{"formula": "ordered Ga0.5Al0.5P0.25As0.75", "sg": "No. 8", "xc": "GGA-PBEsol", "hole effective mass (harmonic mean over directions) [mₑ]": 0.178}
{"formula": "BaCaTiZrO6", "sg": "F-43m", "case": "on the lattice of SrCaTiZrO6", "xc": "GGA-PBE", "remark": "doubtful", "hole effective mass (harmonic mean over directions) [mₑ]": 1.234}